Calculated properties

## Hf4Co7Ge6 [Im-3m], In substituting for Hf, 1 in 8
r2SCAN results
density of states N(E) averaged over approximately EF ± 0.4 eV: 0.470 states/eV per atom

## CaZn2Ga3 [P6/mmm], In substituting for Zn, 1 in 12
LDA results
remark: doubtful: it includes the strain energy of another functional's geometry
substitution energy: 0.7 eV

## Ga6In2AsSe7 [#1], two widely spaced dopants
rVV10 results
pair interaction energy (negative = attractive): -0.067 eV

## Sr2V2O7 (strontium pyrovanadate), (110)-oriented slab, slab thickness of about 12 Å, surface indexed in the ordered cell
HSE06 results
calculated direct band gap: 5.005 eV

## Zn2Ag5Ca2 [#123], point defect Ca_{i}⁰, pure-element reservoirs, 36-atom supercell
N12 results
remark: doubtful: it includes the strain energy of another functional's geometry
ΔEf: 1.4 eV

## AlIn6Sb7 [#8], point defect Pb_{In} (site 4 of 6), 1 of 18 replaced
BEEF-vdW results
remark: doubtful
total magnetization of the cell: 0.370 Bohr magnetons
largest atomic spin magnetic moment: 0.030 Bohr magnetons

## Nb2CN [#156]
r2SCAN+SOC results
density of states N(E) averaged over approximately EF ± 0.4 eV: 0.380 states/eV per atom

## (101) Zn4Pt5Mg surface [#123], 8.5 Å thin film
WC results
density of states N(E) averaged over approximately EF ± 0.2 eV: 0.296 states/eV per atom

## (100) NiPd3Fe2 surface [#12], 15.8 Å thin film
BEEF-vdW results
remark: doubtful: it includes the strain energy of another functional's geometry
surface energy γ: 1.7 J m-2

## SnHgLa4Ag2 [#47], point defect As_{Sn}, 1 of 4 replaced
r2SCAN results
density of states N(E) averaged over approximately EF ± 0.4 eV: 0.895 states/eV per atom

## SbS2 [#12], point defect Te_{Sb} (site 2 of 2), 1 of 12 replaced
r2SCAN+D3(BJ) results
lattice parameter a: 15.22 angstrom
b: 3.963 angstrom
lattice constant c: 11.46 angstrom
⟨d⟩ from the doped site to its 5 NNs: 2.725 angstrom
volumetric strain based on volume per atom: 0.161 %

## Cu2AuPd2, (001)-oriented slab, ~9 Å thick ({110} of the parent tetragonal lattice)
HSE06 results
calculated VBM–CBM gap: 0.0 eV